{"formula": "Mn3Sn", "sg": "Fm-3m", "case": "-4.5% uniaxial strain along [001], other dimensions held", "lab value": "unstrained Mn3Sn (P63/mmc): band gap 0 eV (a metal, no gap)", "xc": "OFR2", "remark": "not the ground state", "theoretical E_gap [eV]": 0.00}
{"formula": "SeO2", "sg": "Aea2", "xc": "DD-PBE0", "theoretical minimum vertical band gap [eV]": 3.998}
{"formula": "cesium hexafluoroaurate(V)", "sg": "No. 148", "xc": "HSE06", "theoretical minimum vertical band gap [eV]": 4.769}
{"formula": "AlCaCu2", "sg": "No. 166", "xc": "HSE12s", "DOS near EF (about ±0.2 eV) [states/eV per atom]": 0.360, "average electron speed at the Fermi level [10⁵ m/s]": 8.674}
{"formula": "AlHf5Zn2", "sg": "No. 139", "xc": "RPA@r²SCAN", "formation energy from the elements [eV atom⁻¹]": -0.17}
{"formula": "Ag3PSe4", "sg": "No. 31", "case": "+1.6% biaxial strain in the (100) plane", "xc": "PBEsol", "directionally averaged hole effective mass (harmonic mean) [m_0]": 0.765, "elastic strain energy [meV per atom]": 2.934, "average in-plane stress (σxx + σyy)/2 (tensile > 0) [GPa]": 1.279}
{"formula": "Y2CuZn4Ga3", "sg": "P-4m2", "case": "-1% biaxial strain in the (100) plane", "xc": "PBEsol", "cell volume per atom [Å³/atom]": 17.0}
{"formula": "Hf5S4", "sg": "I4/m", "xc": "PBEsol", "formation energy from the elements [eV atom⁻¹]": -1.24}
{"formula": "Cu2Se4TiZn", "sg": "No. 121", "xc": "PBEsol", "theoretical E_gap [eV]": 0.42}
{"formula": "MoS2Te2Ti", "sg": "No. 187", "case": "on the lattice of ZrMoS2Te2", "xc": "LDA", "DOS near EF (about ±0.2 eV) [states/eV per atom]": 0.696, "maximum spin magnetic moment on a single atom [Bohr magnetons]": 0.000}
{"formula": "AsIn4NP2", "sg": "No. 6", "case": "-3% biaxial strain in the (100) plane, other dimensions held", "xc": "SG4", "elastic strain energy [meV per atom]": 24.27, "average in-plane stress (σxx + σyy)/2 (tensile > 0) [GPa]": -5.881}
{"formula": "bismuth sesquioxide", "sg": "No. 186", "xc": "r²SCAN", "me* [m_0]": 0.42}
{"formula": "K2O4PTl", "sg": "No. 44", "case": "-0.75% biaxial strain in the (001) plane", "xc": "HSE06", "a [Å]": 5.672, "b lattice parameter [Å]": 8.123, "unit-cell edge length c [Å]": 6.091, "calculated density [g cm⁻³]": 4.468, "average nearest-neighbor distance [Å]": 1.930, "distance from oxygen to the closest atom in its first coordination shell [Å]": 1.535}
{"formula": "CoGaNi2O6", "sg": "No. 146", "case": "+1% biaxial strain in the (0001) plane", "xc": "r²SCAN", "maximum spin magnetic moment on a single atom [Bohr magnetons]": 1.449, "elastic strain energy [meV per atom]": 2.227, "average in-plane stress (σxx + σyy)/2 (tensile > 0) [GPa]": 4.210}
{"formula": "Se4V5", "sg": "No. 87", "case": "+4.5% uniaxial strain along [100]", "xc": "LDA", "theoretical E_gap [eV]": 0.00}
{"formula": "AgCdInMgS4", "sg": "No. 8", "xc": "HSEsol", "photon energy at which the absorption coefficient reaches 10 μm⁻¹ [eV]": 3.753, "reflectance at 589 nm [%]": 17.20, "real refractive index (589 nm)": 2.407, "optical constant k at λ = 589 nm": 0.139, "real refractive index (193 nm)": 2.362, "optical constant k at λ = 193 nm": 1.401}
{"formula": "CuLa3Se7Sn", "sg": "No. 173", "xc": "r²SCAN", "formation energy from the elements [eV atom⁻¹]": -1.65}
{"formula": "As4GaIn4P", "sg": "No. 160", "xc": "HSE06", "theoretical E_gap [eV]": 0.37}
{"formula": "cuprous aluminum tetrabromide", "sg": "No. 82", "case": "on the lattice of CuGaBr4", "xc": "PBEsol", "C33 [GPa]": 20.84, "C44 [GPa]": 10.71, "Poisson's ratio (Voigt–Reuss–Hill average)": 0.180, "longitudinal wave velocity of the polycrystalline aggregate [km s⁻¹]": 2.098, "transverse elastic wave velocity in the polycrystal [km s⁻¹]": 1.311, "elastic-constant Debye temperature TD [K]": 139.7}
{"formula": "Bi3CrS2Se6", "sg": "No. 12", "xc": "PBEsol+DMFT", "largest paramagnetic-state d-shell local moment at long times [Bohr magnetons]": 2.838, "max. instantaneous d moment [Bohr magnetons]": 3.170}
{"formula": "Ni7PdSi8", "sg": "No. 8", "xc": "MACE-MPA-0 (machine-learned potential)", "remark": "without LO-TO splitting", "highest-frequency Γ mode without LO–TO splitting [cm⁻¹]": 374}
{"formula": "Mg2SSe3Zn2", "sg": "No. 156", "xc": "r²SCAN", "directionally averaged hole effective mass (harmonic mean) [m_0]": 0.442}
{"formula": "CaO8Sb2Sn", "sg": "No. 12", "xc": "vdW-DF-cx", "formation energy from the elements [eV atom⁻¹]": -1.73}
{"formula": "BaRh3Sn2", "sg": "No. 191", "xc": "LDA", "remark": "doubtful: it includes the strain energy of another functional's geometry", "formation energy from the elements [eV atom⁻¹]": -0.50}
{"formula": "Ga7Y3", "sg": "No. 65", "xc": "PET-MAD-S 1.6 (machine-learned potential)", "formation energy from the elements [eV atom⁻¹]": -0.57}
{"formula": "MoSe4Te2W2", "sg": "No. 156", "xc": "HSE06+D3(BJ)", "theoretical minimum vertical band gap [eV]": 1.304}
{"formula": "KCoGaF6", "sg": "P312", "xc": "r²SCAN", "total magnetic moment per atom [Bohr magnetons per atom]": 0.33}
{"formula": "La2PtSb2", "sg": "No. 194", "xc": "PBEsol", "cell volume per atom [Å³/atom]": 28.2}
{"formula": "tricopper germanide", "sg": "No. 221", "case": "at 9 GPa", "xc": "MS-B86bl", "remark": "doubtful: the average over energy may be far from the value at the Fermi level itself, and can even change the other way", "DOS near EF (about ±0.4 eV) [states/eV per atom]": 0.285}
{"formula": "HfNZr2", "sg": "No. 71", "case": "+0.75% biaxial strain in the (001) plane", "xc": "r²SCAN", "a [Å]": 3.378, "b lattice parameter [Å]": 4.402, "unit-cell edge length c [Å]": 9.831, "calculated density [g cm⁻³]": 8.518, "average nearest-neighbor distance [Å]": 2.238, "distance from zirconium to the closest atom in its first coordination shell [Å]": 2.274}
{"formula": "Cu4Zn5", "sg": "No. 139", "xc": "PBEsol", "DOS near EF (about ±0.2 eV) [states/eV per atom]": 0.211}
{"formula": "Mg2Si", "sg": "Pnma", "case": "-0.8% uniaxial strain along [001]", "lab value": "unstrained Mg2Si (cubic, Fm-3m): band gap 0.77 eV", "xc": "HSE06", "theoretical E_gap [eV]": 0.00}